{"formula": "K2AgSb", "sg": "Cmcm, no. 63", "case": "uniaxial [100] strain of -2.25%", "xc": "r2SCAN", "static relative permittivity": 10.5}